With r²SCAN+rVV10, we obtain for antipolar Pbca HfO2 co-doped with 6.25% Gd on the cation sublattice and 3.12% F on the anion sublattice (zero stress, one Hf30Gd2O62F2 special quasirandom structure (SQS)) an average AIM (Bader) charge of Gd of 2.22 e, an average AIM (Bader) charge of Hf of 2.73 e, an average AIM (Bader) charge of O of -1.37 e and an average AIM (Bader) charge of F of -0.82 e.